Calculated properties

Within r²SCAN+U, ZnNiSnO4 in Imma is found to have a mean phonon frequency (Zn) of 181 cm-1, a mean phonon frequency (Ni) of 233 cm-1, a mean phonon frequency (Sn) of 214 cm-1 and a mean phonon frequency (O) of 461 cm-1.
Within r2SCAN, SrTiSi3O9 in P-6c2 is found to have a mean phonon frequency (Sr) of 99 cm-1, a mean phonon frequency (Ti) of 328 cm-1, a mean phonon frequency (Si) of 595 cm-1 and a mean phonon frequency (O) of 508 cm-1.
Within r²SCAN+U, MgFeO3 in R-3, #148 is found to have a mean phonon frequency (Mg) of 314 cm-1, a mean phonon frequency (Fe) of 294 cm-1 and a mean phonon frequency (O) of 432 cm-1.
Within r²SCAN+rVV10, Sr3SeS2 in P-3m1, #164 is found to have a mean phonon frequency (Sr) of 121 cm-1, a mean phonon frequency (Se) of 128 cm-1 and a mean phonon frequency (S) of 199 cm-1.
Within r2SCAN, MgZn2WN4 in I-42m, #121 is found to have a mean phonon frequency (Mg) of 316 cm-1, a mean phonon frequency (Zn) of 174 cm-1, a mean phonon frequency (W) of 200 cm-1 and a mean phonon frequency (N) of 556 cm-1.
Sr2BiNiO6 in I4/m, #87 was studied in r²SCAN+U, where its mean phonon frequency equals 285 cm-1, its Debye temperature of the mean phonon frequency equals 547 K, its widest phonon gap equals 40 cm-1, its zero point energy equals 53.0 meV/atom and its isochoric specific heat at 298 K equals 0.386 J/(g K).
coloradoite (HgTe) was studied in r²SCAN+rVV10, where its mean phonon frequency (Hg) equals 58 cm-1 and its mean phonon frequency (Te) equals 109 cm-1.
AgPdO(PO4) in P-1 was studied in r2SCAN, where its mean phonon frequency equals 410 cm-1, its Debye temperature of the mean phonon frequency equals 787 K, its widest phonon gap equals 193 cm-1, its zero point energy equals 76.3 meV/atom and its isochoric specific heat at 298 K equals 0.438 J/(g K).
Zn3BeS4 in P-43m, #215 was studied in r2SCAN, where its mean phonon frequency (Zn) equals 155 cm-1, its mean phonon frequency (Be) equals 454 cm-1 and its mean phonon frequency (S) equals 282 cm-1.
Tl6TeO12 in R-3, #148 was studied in r2SCAN, where its mean phonon frequency (Tl) equals 107 cm-1, its mean phonon frequency (Te) equals 240 cm-1 and its mean phonon frequency (O) equals 393 cm-1.
Within r2SCAN, SrNi2As2 in I4/mmm, #139 is found to have a mean phonon frequency (Sr) of 110 cm-1, a mean phonon frequency (Ni) of 150 cm-1 and a mean phonon frequency (As) of 158 cm-1.
Cu3InO6 in Cmmm, #65 was studied in r2SCAN, where its mean phonon frequency (Cu) equals 261 cm-1, its mean phonon frequency (In) equals 154 cm-1 and its mean phonon frequency (O) equals 452 cm-1.